{"formula": "LiRh2Si2", "sg": "P4/mbm", "case": "r2SCAN structure", "xc": "LAK + Boltzmann transport with a constant mean free path", "remark": "not checked against measurements", "orbital MR (B ⊥ I, Bλ = 100 T nm, three-axis average) [%]": 1.9, "orbital MR (B ⊥ I, Bλ = 1000 T nm, three-axis average) [%]": 40, "longitudinal orbital magnetoresistance Δρ/ρ at Bℓ = 100 T nm, averaged over three axes [%]": 0.94, "longitudinal orbital magnetoresistance Δρ/ρ at Bℓ = 1000 T nm, averaged over three axes [%]": 19}
{"formula": "W (110), bare", "case": "reaction MoCl5 → MoCl4* + Cl*, 1.13 nm² of surface per supercell", "xc": "r²SCAN+rVV10", "partial charge of the reacting Mo atom at the transition state from Bader analysis [e]": 1.13, "partial charge of the reacting Cl atom at the transition state from Bader analysis [e]": -0.59}
{"formula": "substitutional platinum impurity on a host site 0.8 Å below the stepped (10-15) face of ruthenium", "xc": "rev-vdW-DF2", "signed vertical distance of Pt above the clean slab's top atoms [Å]": -0.63, "distance of Pt from the ideal lattice position [Å]": 0.14, "shortest Pt–Ru distance [Å]": 2.66, "Bader charge on Pt [e]": -0.49, "largest host-lattice atomic displacement u_max [Å]": 0.04}
{"formula": "InGaZnO4", "sg": "P2/m", "case": "vacancy of In, Ga and Zn ordered in rows, charge 0, spin 1/2, on the In site with 6 O at a mean 2.19 Å, about C1 symmetry", "xc": "DD-PBE0 on HSE06 geometries", "remark": "the state is in doubt", "total gallium spin population [electrons]": 0.00, "total indium spin population [electrons]": 0.00, "total oxygen spin population [electrons]": 1.00, "total zinc spin population [electrons]": 0.00}